First-principles data

Task: estimate the PBE0-D3(BJ) on r2SCAN+rVV10 geometries result for the reaction Si-O + HF → Si-F + H-O of one molecule with one Si-O bond in OSG network (SiCOH) of composition Si30C10O55H30 with a third as many CH3 groups as silicon atoms (at one 1.63 Å bond picked for a low product, with the attacked Si bonded to 3 O and 1 C, and the leaving O to 2 Si at an angle of 151° to the bond) (remark: not checked against measurements; the glass is a bond-switching model).
Answer: energy of the unreacted molecule adjacent to the bond vs. the isolated molecule and guest-free glass 0.01 eV